DFT results

- TaNb2Os3Rh6 in C2/m: PET-OMAD-S (machine-learned potential) formation energy per atom -0.38 eV/atom
- Mn2Mo in Fmmm: DFT (PBEsol) mean atomic volume 12.4 Å^3/atom
- HfGeSi2O8 in Immm: PET-OMAD-S (machine-learned potential) mean atomic volume 9.4 Å^3/atom
- LiZr3 in Cmcm: DFT (PBEsol) formation energy per atom 0.19 eV/atom
- HfPd₂P₂ in P3̄m1, trigonal: DFT (PBEsol) C33 217.8 GPa, C44 71.76 GPa, directionally averaged bare plasma frequency 5.882 eV, ħω_p,ab 5.751 eV, unscreened plasma frequency along c 6.136 eV, ρ0λ averaged over transport directions 8.768 10⁻¹⁶ Ω m²
- Mg₂Zn₅S₇ in R3m, rhombohedral, constrained to the Mg₂Cd₅S₇ lattice: HSE06 hybrid DFT calculated energy band gap 2.64 eV
- Mg4Sc4ZnNi in Cmmm: SevenNet-l3i5 (machine-learned potential) (remark: doubtful: it relaxed to a cell whose proportions differ from the given one's by over 8%) softest optical mode frequency at q = 0 (negative if unstable) 49.97 1/cm
- CsInS₂ in I4/mcm, tetragonal: PET-OMAD-S (machine-learned potential) GH 12.69 GPa, VRH Young's modulus 31.97 GPa, C11 39.94 GPa, C12 7.49 GPa, C13 5.59 GPa, C33 95.63 GPa
- VWIrCu in Pmmm, orthorhombic: r2SCAN meta-GGA mean atomic volume 13.6 Å^3/atom
- InAlP2 in P-4m2, +1% biaxial strain in the (001) plane: GFN1-xTB (tight binding) mean atomic volume 23.9 Å^3/atom
- Mn3Ga2Al in Cmmm, +3% shear strain between [010] and [001]: r2SCAN meta-GGA average nearest-neighbor distance ⟨dNN⟩ 2.618 angstrom, shortest Ga–neighbor distance in the first coordination shell 2.612 angstrom, maximum first-shell bond length around gallium 2.717 angstrom
- Cs₂KAl₃Bi₃H₃ in R3, rhombohedral: DFT (PBEsol) CBM effective mass 0.06 m0
- Mg2Zn3O5 in Imm2: TASK CBM effective mass 0.34 m0
- Pd₂NiAl₃ in P4/mmm, tetragonal: SOGGA formation energy per atom -0.81 eV/atom
- MoP in P6̄m2, hexagonal: WC N(E) within ~0.2 eV of EF 0.392 states/eV per atom, mean magnitude of the group velocity on the Fermi surface 6.189 10⁵ m/s
- Ta₂ZrCN₂ in P3m1, trigonal: HSE06 hybrid DFT bulk modulus 320 GPa